1. the aqueous equilibrium [Ag(SO4)(H2O)3]⁻ ⇌ [Ag(SO4)(OH)]²⁻ + 2 H2O + H⁺, ligand, in any protonation state: sulfate: ωB97M-V/SMD//B3LYP-D4 with 12 explicit outer waters plus a DLPNO-CCSD(T) correction found without them (remark: the same calculation in ωB97M-V/SMD missed its lab check; the method's mean absolute error on like measurements is 1.9 log units) pKa (25 °C) 7.6
2. H⁺ release from aqueous [Sn(C$_{2}$H$_{4}$NO$_{2}$)(H$_{2}$O)$_{2}$]⁺ to form dissolved [Sn(C$_{2}$H$_{4}$NO$_{2}$)(OH)(H$_{2}$O)], ligand, in any protonation state: glycinate: LC-ωPBE-D3(BJ)/SMD//B3LYP-D4 with no outer waters and a literature proton hydration energy (remark: the same calculation in ωB97M-V/SMD missed its lab check; the method's mean absolute error on like measurements is 4.1 log units) pKa (25 °C) 3.3
3. the aqueous equilibrium [ScCl2(H2O)5]⁺ ⇌ [ScCl2(OH)(H2O)3] + H2O + H⁺: DLPNO-CCSD(T)/CBS//B3LYP-D4 plus ωB97M-V/SMD solvation with no outer waters and a literature proton hydration energy (remark: the same calculation in ωB97M-V/SMD missed its lab check; the method's mean absolute error on like measurements is 4.4 log units) pKa (25 °C) 0.8
4. [Mg(C$_{4}$H$_{4}$O$_{6}$)(H$_{2}$O)$_{5}$] = [Mg(C$_{4}$H$_{3}$O$_{6}$)(H$_{2}$O)$_{4}$]⁻ + H$_{2}$O + H⁺ in water, ligand, in any protonation state: L-tartrate: ωB97M-V/SMD//B3LYP-D4 with 12 explicit outer waters (remark: this method missed its lab check; the method's mean absolute error on like measurements is 1.6 log units) pKa (25 °C) 10.1, standard reaction free energy ΔG° at 25 °C 57.5 kJ/mol